Calculated properties

1. InGaZnO<sub>4</sub> (amorphous, low density, 5.24 g/cm³), In atom (neighbours O at 2.00, 2.06, 2.11 and 2.14 Å; nearest metal Zn at 2.91 Å; 2.48 Å from the defect) at an O vacancy (charge +1; the missing O was bonded to 2 In and 1 Zn; nearest metals Zn at 1.9 Å, In at 2.3 Å, In at 2.5 Å, Ga at 3.1 Å and Ga at 3.8 Å): HSE06 on r²SCAN geometries (remark: not checked against measurements; a learned potential made the glass; this method's Ga and In couplings were 30 to 70% too small in two measured radicals; the isotropic part lacks core polarization; this form is never the stable one in HSE06) A<sub>iso</sub>(¹¹⁵In) 99.0 MHz, smallest-magnitude eigenvalue of the In-115 hyperfine matrix 94.0 MHz, ¹¹⁵In hyperfine interaction along the principal axis of second-strongest coupling 95.0 MHz, ¹¹⁵In A-tensor principal value (largest by absolute value) 108 MHz